PET-MAD-S 1.6 (machine-learned potential) gives Ca4N4SeS (space group C2) a volume of 18.2 Å^3/atom.
r2SCAN gives PtAuAl4 (space group P4/mmm) (remark: doubtful) a density of states N(E) averaged over approximately EF ± 0.4 eV of 0.371 states/eV per atom.